{"formula": "Br2H2OSZr2", "sg": "Pm", "xc": "GW (G0W0 from r2SCAN)", "computed energy gap [eV]": 3.76}
{"formula": "Al3Pt2Rh(110) slab", "sg": "P4/mmm", "case": "film 8.2 angstroms in thickness", "xc": "optB88-vdW", "computed energy gap [eV]": 0.00}